gas-phase dissociative attachment (e + ZnH(CF$_{3}$) → CF$_{3}$ + ZnH⁻)
functional: B2GP-PLYP-D3(BJ)//ωB97X-D3(BJ)
remark: not checked against measurements
0 K thermochemical threshold energy: 2.37 eV

loss of one Cl atom from adsorbed AlHCl to the Al/Ir-terminated IrAl(110) surface, leaving AlH* and Cl*
functional: harmonic transition-state theory on rev-vdW-DF2
remark: this method missed its lab check on barriers; a bond is so stretched that an adsorbate may be little more than its pieces
log10 k$_{fwd}$ (s⁻¹) at 200 °C: 0.6
log10 k$_{fwd}$ (s⁻¹) at 300 °C: 2.6
log10 k$_{fwd}$ (s⁻¹) at 400 °C: 4.1

polar o-Hf$_{0.5}$Zr$_{0.5}$O$_{2}$ co-doped on the cation sublattice with Ga (6.25%) and Ta (6.25%), stress-free, one quasi-random Hf14Zr14Ga2Ta2O64 cell, uniform polarization reversal with oxygen crossing the cation planes, through Pbcm
functional: DFT (PBEsol)
remark: the same calculation in r2SCAN+rVV10 missed its lab check; real films switch at far lower fields
forward intrinsic coercive field (maximum-slope estimate from the switching path): 14.6 MV/cm
intrinsic coercive field from the maximum slope of the switching path, backward: 13.5 MV/cm

OH-terminated amorphous SiO$_{2}$ (4.1 OH nm⁻²), C atom (in C16H41HfN4; bonded to 3 H and C; C-C 1.53 Å; one of 7 alike) of reacted Hf(NEt2)4 (turned into C16H41HfN4 (with H from the slab, on O)), coverage 0.34 per nm²
functional: r2SCAN ΔSCF on r2SCAN+rVV10 geometries
remark: its lab check passed, but had no case like this; one small patch, and a learned potential made the glass; the surface is metastable, as it has a lower form; other products may be lower
C 1s core-level binding energy (CLBE, from the surface's pre-adsorption vacuum level, aligned to one measured peak): 290.24 eV

wz-AlN:In,Lu with 4.17% In and 4.17% Lu as percentages of all cation sites, stress-free, one quasi-random Al44In2Lu2N48 cell, single domain
functional: DFT-LDA
remark: the same calculation in r2SCAN+rVV10 missed its lab check
d33 piezoelectric coefficient: 7.0 pm/V
d31 piezoelectric coefficient: -2.9 pm/V
d15 piezoelectric coefficient: -3.4 pm/V
effective d33,f of a film clamped by its substrate, along c: 4.96 pm/V

P-for-Ta substitution in amorphous TaN, mean over sites
functional: RPBE on r2SCAN geometries
remark: not checked against measurements; a learned potential made the glass; some hops don't start from their lowest state; some hops differ from the host atom's; sites were chosen for an easy hop of the host's atom
binding energy to a neighboring Ta vacancy (positive = attractive): 0.18 eV
excess activation energy of vacancy-mediated hopping over Ta's own (hop barrier difference less vacancy binding): -1.11 eV

the gas-phase reaction AlF3(NHMe2) → AlF3 + HNMe2
functional: r2SCAN-D4//PBE0-D3(BJ)
remark: this method missed its lab check
DH_298 (bond dissociation enthalpy): 190.8 kJ/mol

F⁻ formation from gaseous IrF$_{3}$(OH) by electron-induced ion-pair dissociation, leaving IrF$_{2}$(OH)⁺
functional: B2GP-PLYP-D3(BJ)//ωB97X-D3(BJ)
remark: not checked against measurements
0 K thermochemical threshold energy: 10.05 eV

Pca2₁ Hf$_{0.5}$Zr$_{0.5}$O$_{2}$ with 6.25% V on cation sites and 3.12% N on anion sites, stress-free, one quasi-random Hf15Zr15V2O62N2 cell, single domain, axis 1 the long one and 3 along the polarization as counted from fluorite
functional: r2SCAN meta-GGA
remark: not checked against measurements
d31 piezoelectric coefficient: -8.5 pm/V
d32 piezoelectric coefficient: -2.1 pm/V
d15 piezoelectric coefficient: -7.8 pm/V
d24 piezoelectric coefficient: 7.6 pm/V

RuAl(110) (clean surface), N atom (bonded to 2 H and C, and to Ru of the surface) of intact adsorbed tBuNH2, coverage 1.00 per nm²
functional: RPBE ΔSCF on r2SCAN+rVV10 geometries
remark: not checked against measurements
core-level N 1s binding-energy shift (relative to N bonded to 2 H and C in gaseous tBuNH2, after adding the adsorbate-free surface's work function): -0.15 eV

ZnInGaO4 [R3m], Be on Ga's site, ordered model, charge -1, no free-carrier scattering, 1e20 defects/cm³, averaged over directions
functional: HSE06 (partly with r2SCAN force constants) + T-matrix and Boltzmann transport
remark: the same calculation in r2SCAN missed its lab check on dopants that give free carriers; the defect's scattering is probably a little low; the real, disordered material conducts heat much less well
κ$_{ph}$ at T = 200 K: 35.4 W m-1 K-1
κ$_{ph}$ at T = 400 K: 15.8 W m-1 K-1
κ$_{ph}$ at T = 600 K: 10.2 W m-1 K-1

gaseous CH3, name: methyl radical
functional: B2GP-PLYP-D3(BJ)//ωB97X-D3(BJ)
remark: not checked against measurements
vertical ionization energy: 9.73 eV
anion vertical electron detachment energy (VEDE): 0.29 eV